Simulation summary

With harmonic transition-state theory on r2SCAN+rVV10//rev-vdW-DF2, we obtain for Mo(C₆H₆)₂(ads) → Mo(C₆H₆)(ads) + C₆H₆(ads) on Mo₅Si₃(110) with Si termination (remark: the same calculation in rev-vdW-DF2 missed its lab check on barriers; the path may rise further; only an estimate, as no saddle converged) a log10 of the rate constant of the forward reaction in s⁻¹ at 200 °C of -10.9, a log10 of the rate constant of the forward reaction in s⁻¹ at 300 °C of -6.6, a log10 of the rate constant of the forward reaction in s⁻¹ at 400 °C of -3.6, a log10 of the reverse rate constant in s⁻¹ at 300 °C, per site at unit coverages of -26.7 and a log10 of the reaction probability per incident gas molecule at 300 °C of -13.0.

Calculations on the reaction AlH3(N(CH3)3)* → AlH2(N(CH3)3)* + H* on Al-terminated Al3Ta(110) precovered with 8.6 CH3O per nm² (1.4 nm² surface supercell) with harmonic transition-state theory on optB88-vdW//rev-vdW-DF2 (remark: the same calculation in rev-vdW-DF2 missed its lab check on clean surfaces' barriers; an adsorbed state may be short-lived; it may split as it lands; the layer has a lower arrangement that the search missed; the surface itself rearranges; the layer rearranges into a higher form than its reference, and a lower one may exist; only an estimate, as no saddle converged; may be too fast, as any rise to the separated fragments isn't counted) yield a log10 of the rate constant of the forward reaction in s⁻¹ at 200 °C of 5.1, a log10 of the rate constant of the forward reaction in s⁻¹ at 300 °C of 6.0 and a log10 of the rate constant of the forward reaction in s⁻¹ at 400 °C of 6.5.

Calculations on the reaction Nb(Cp)* → Nb(cyclo[CCHCHCHCH])* + H* on Si-terminated NbSi2(10-12) precovered with 15.6 Si per nm² (1.53 nm² cell) with harmonic transition-state theory on rev-vdW-DF2 (remark: this method missed its lab check on clean surfaces' barriers; the surface itself rearranges; the layer rearranges into a lower form than its reference; an adsorbed state may be short-lived; the layer has a lower arrangement that the search missed; the saddle has no imaginary mode on a rigid slab; counts from the reactant's rearranged layer; the layer is metastable; the barrier may be too low, as DFT didn't follow the whole path; the saddle is mainly another motion than the bond's breaking; may be too fast, as any rise to the separated fragments isn't counted) yield a log10 of the rate constant of the forward reaction in s⁻¹ at 200 °C of -3.5, a log10 of the rate constant of the forward reaction in s⁻¹ at 300 °C of -0.8 and a log10 of the rate constant of the forward reaction in s⁻¹ at 400 °C of 1.2.

Calculations on dissociation of adsorbed SiF₂CH₃ into SiFCH₃* and F* on Si-terminated t-WSi₂(112) (tetragonal) with harmonic transition-state theory on r2SCAN+rVV10//rev-vdW-DF2 (remark: the same calculation in rev-vdW-DF2 missed its lab check on barriers; the surface itself rearranges; the barrier may be far too high, as the top wasn't joined to the reactant; no saddle, as the path falls straight to the products) yield a log10 of the rate constant of the forward reaction in s⁻¹ at 300 °C of 9.3.

Calculations on the reaction Ir(C2H4)2(acac)* → Ir(C2H4)2* + acac* on Ir(211) precovered with 7.7 NH per nm² (1.82 nm² cell, acac: acetylacetonate) with harmonic transition-state theory on r2SCAN+rVV10//rev-vdW-DF2 (remark: the same calculation in rev-vdW-DF2 missed its lab check on clean surfaces' barriers; the barrier may be far too high, as the path may not begin at the reactant's lowest pose; DFT didn't follow the whole path; may be too fast, as any rise to the separated fragments isn't counted) yield a log10 of the rate constant of the forward reaction in s⁻¹ at 200 °C of 4.0, a log10 of the rate constant of the forward reaction in s⁻¹ at 300 °C of 5.2, a log10 of the rate constant of the forward reaction in s⁻¹ at 400 °C of 6.1 and a log10(s_r) at 300 °C, with s_r the reactive sticking coefficient without blocking by the layer of 0.0.

Calculations on the reaction Rh(acac)(cod)* → Rh(acac)* + cod* on Rh(111) precovered with 1.3 acac per nm² (1.57 nm² cell, acac: acetylacetonate, cod: 1,5-cyclooctadiene) with harmonic transition-state theory on optB88-vdW//rev-vdW-DF2 (remark: the same calculation in rev-vdW-DF2 missed its lab check on clean surfaces' barriers; may be too fast, as any rise to the separated fragments isn't counted) yield a log10 of the rate constant of the forward reaction in s⁻¹ at 200 °C of -8.5, a log10 of the rate constant of the forward reaction in s⁻¹ at 300 °C of -4.4, a log10 of the rate constant of the forward reaction in s⁻¹ at 400 °C of -1.6 and a log10(s_r) at 300 °C, with s_r the reactive sticking coefficient without blocking by the layer of -2.6.

Calculations on CH₃CH₂CH₃* → CH₃CHCH₃* + H* on Si/Ti-terminated Ti₅Si₃(0001) with harmonic transition-state theory on r2SCAN+rVV10//rev-vdW-DF2 (remark: the same calculation in rev-vdW-DF2 missed its lab check on barriers; run without spin, with rev-vdW-DF2's change with spin added; the program warned about an electronic state) yield a log10 of the rate constant of the forward reaction in s⁻¹ at 200 °C of 10.2, a log10 of the rate constant of the forward reaction in s⁻¹ at 300 °C of 10.5, a log10 of the rate constant of the forward reaction in s⁻¹ at 400 °C of 10.8, a log10 of the reverse rate constant in s⁻¹ at 300 °C, per site at unit coverages of -5.8 and a log10 of the reaction probability per incident gas molecule at 300 °C of -1.3.

Calculations on the reaction Ru(Me-amd)2* + O* → Ru(CH3NC(CH3)NCH2)(Me-amd)* + OH* on Ru(10-15) (Me-amd: N,N'-dimethylacetamidinate) with harmonic transition-state theory on optB88-vdW//rev-vdW-DF2 (remark: the same calculation in rev-vdW-DF2 missed its lab check on barriers; the barrier may be far too high, as the path may not begin at the reactant's lowest pose) yield a 200 °C forward rate constant per site at unit coverages, log10(k/s⁻¹) of -5.1, a 300 °C forward rate constant per site at unit coverages, log10(k/s⁻¹) of -2.0, a 400 °C forward rate constant per site at unit coverages, log10(k/s⁻¹) of 0.1 and a log10 of the reverse rate constant in s⁻¹ at 300 °C, per site at unit coverages of -0.7.

With harmonic transition-state theory on optB88-vdW//rev-vdW-DF2, we obtain for cyclo[C(CH₂O)CHCHCHCH]* → cyclo[C(CHO)CHCHCHCH]* + H* on Pt(111) (remark: the same calculation in rev-vdW-DF2 missed its lab check on barriers) a log10 of the rate constant of the forward reaction in s⁻¹ at 200 °C of 10.5, a log10 of the rate constant of the forward reaction in s⁻¹ at 300 °C of 11.0, a log10 of the rate constant of the forward reaction in s⁻¹ at 400 °C of 11.3 and a log10 of the reverse rate constant in s⁻¹ at 300 °C, per site at unit coverages of 6.0.

With harmonic transition-state theory on optB88-vdW//rev-vdW-DF2, we obtain for the reaction SiH4* → SiH3* + H* on Co/Si-terminated CoSi(100) precovered with 3.2 Me-amd per nm² (1.56 nm² cell, Me-amd: N,N'-dimethylacetamidinate) (remark: the same calculation in rev-vdW-DF2 missed its lab check on clean surfaces' barriers; it may split as it lands; the layer has a lower arrangement that the search missed) a log10 of the rate constant of the forward reaction in s⁻¹ at 200 °C of 9.9, a log10 of the rate constant of the forward reaction in s⁻¹ at 300 °C of 10.5 and a log10 of the rate constant of the forward reaction in s⁻¹ at 400 °C of 10.9.

Calculations on *Co(CH₂CHCH) → *Co + *CH₂CHCH on CoSi₂(110), Co/Si-terminated with harmonic transition-state theory on rev-vdW-DF2 (remark: this method missed its lab check on barriers; the barrier may be far too high, as the top wasn't joined to the reactant; no saddle, as the path falls straight to the products) yield a log10 of the rate constant of the forward reaction in s⁻¹ at 200 °C of 8.1, a log10 of the rate constant of the forward reaction in s⁻¹ at 300 °C of 9.0, a log10 of the rate constant of the forward reaction in s⁻¹ at 400 °C of 9.6 and a log10 of the reverse rate constant in s⁻¹ at 300 °C, per site at unit coverages of 2.7.

Calculations on the reaction Mo((CH3)3CN)2(N(CH3)2)2* → Mo((CH3)3CN)2(CH3NCH2)(N(CH3)2)* + H* on Si-terminated tetragonal MoSi2(112) precovered with 2.4 N(CH3)2 per nm² (1.65 nm² cell) with harmonic transition-state theory on RPBE//rev-vdW-DF2 (remark: may be too fast, as any rise to the separated fragments isn't counted; the reactant is unbound in this method, so this means little) yield a log10 of the rate constant of the forward reaction in s⁻¹ at 200 °C of -15.2, a log10 of the rate constant of the forward reaction in s⁻¹ at 300 °C of -10.6 and a log10 of the rate constant of the forward reaction in s⁻¹ at 400 °C of -7.3.

Calculations on the reaction MoP* → Mo* + P* on Mo/N-terminated β-Mo2N(001) with harmonic transition-state theory on rev-vdW-DF2 (remark: this method missed its lab check on barriers) yield a log10 of the rate constant of the forward reaction in s⁻¹ at 200 °C of 7.0, a log10 of the rate constant of the forward reaction in s⁻¹ at 300 °C of 8.0, a log10 of the rate constant of the forward reaction in s⁻¹ at 400 °C of 8.7 and a log10 of the reverse rate constant in s⁻¹ at 300 °C, per site at unit coverages of 7.9.

Calculations on the reaction HCOOH* → HCO* + OH* on Mo(110) precovered with 2.7 CH2CHCH2 per nm² (1.12 nm² cell) with harmonic transition-state theory on optB88-vdW//rev-vdW-DF2 (remark: the same calculation in rev-vdW-DF2 missed its lab check on clean surfaces' barriers) yield a log10 of the rate constant of the forward reaction in s⁻¹ at 200 °C of 10.5, a log10 of the rate constant of the forward reaction in s⁻¹ at 300 °C of 11.0 and a log10 of the rate constant of the forward reaction in s⁻¹ at 400 °C of 11.4.

With harmonic transition-state theory on rev-vdW-DF2, we obtain for CH₃N(CH)CH₂* → CH₃N(CH)CH* + H* on Al/Ru-terminated RuAl(110) (remark: this method missed its lab check on barriers) a log10 of the rate constant of the forward reaction in s⁻¹ at 200 °C of 11.1, a log10 of the rate constant of the forward reaction in s⁻¹ at 300 °C of 11.4, a log10 of the rate constant of the forward reaction in s⁻¹ at 400 °C of 11.6 and a log10 of the reverse rate constant in s⁻¹ at 300 °C, per site at unit coverages of 7.0.

Calculations on the reaction Ni(cyclo[CCHCHCHCH])(CH2CHCH2)* → Ni(CH2CHCH2)* + cyclo[CCHCHCHCH]* on Ni/Si-terminated NiSi(010) (axes b < a < c) with harmonic transition-state theory on r2SCAN+rVV10//rev-vdW-DF2 (remark: the same calculation in rev-vdW-DF2 missed its lab check on barriers; an adsorbate's ring lies on the surface, and has nearly left its metal) yield a log10 of the rate constant of the forward reaction in s⁻¹ at 200 °C of 8.8, a log10 of the rate constant of the forward reaction in s⁻¹ at 300 °C of 9.6 and a log10 of the rate constant of the forward reaction in s⁻¹ at 400 °C of 10.1.